DFT results

| Crystal | Space group | Case | Functional | Remark | Lowest zone-center optical phonon frequency (negative if imaginary) [1/cm] |
|---|---|---|---|---|---|
| Fe3Cd2B2 | Cmmm | - | MACE-MPA-0 (machine-learned potential) | - | 65.12 |
| InB5AsSb5 | P3m1 | - | SevenNet-l3i5 (machine-learned potential) | - | 34.39 |
| Sr2NbO4 | I4/mmm | - | GGA-PBEsol | - | 87.13 |
| C10H6O6 | C2/c | external pressure of 1.5 GPa | r2SCAN+D3(BJ) | - | 65.44 |
| FeRhPdGa | F-43m | - | GGA-PBEsol | - | 120.1 |
| KScBi2O6 | R3 | - | r²SCAN | - | 110.0 |
| Cd6SnSiNF | F-43m | - | LDA | - | -78.12 |
| BaSrMgLaTe4 | P2/m | - | PET-OMat-S (machine-learned potential) | - | 46.28 |
| CsKPdSe2 | Imm2 | - | GGA-PBEsol | - | 51.80 |
| VSnO4 | Pmc21 | - | CHGNet 0.3.0 (machine-learned potential) | - | 31.73 |
| Hf3Co3GeSi2 | P-6 | - | PET-OMat-S (machine-learned potential) | - | 72.10 |
| Ge2SeTe | P4/mmm | - | PET-OMat-S (machine-learned potential) | - | -113.0 |
| TaNb2VN4 | Pmm2 | external pressure of 6 GPa | GGA-PBEsol | - | 189.0 |
| Ge3SeTe2 | P3m1 | - | GGA-PBEsol | - | 64.68 |
| C2H7N3O2 | P-1 | at 3 GPa | rVV10 | - | 84.59 |
| C9H7As3 | P-1 | external pressure of 4 GPa | rVV10 | - | 37.63 |
| Mg2Sc2Ti | I4/mmm | - | PET-OMAD-S (machine-learned potential) | doubtful: it relaxed to a cell whose proportions differ from the given one's by over 8% | 111.1 |
| FeAu5 | C2/m | - | PET-OMat-S (machine-learned potential) | - | 47.04 |
| Ni5Cu7 | Cmmm | - | GGA-PBEsol | - | 93.99 |
| CaPdGe | P21/c | - | GGA-PBEsol | - | 53.93 |
| Sc4TeS2 | Cmcm | - | SevenNet-0 (machine-learned potential) | - | -98.06 |
| Co6TaSi4 | P-6m2 | - | PET-OMat-S (machine-learned potential) | - | 69.78 |
| TiPdPb | F-43m | - | PET-OMat-S+D3(BJ) (machine-learned potential) | - | 172.2 |
| IrCuO4 | Cmmm | - | GGA-PBEsol | doubtful | 63.64 |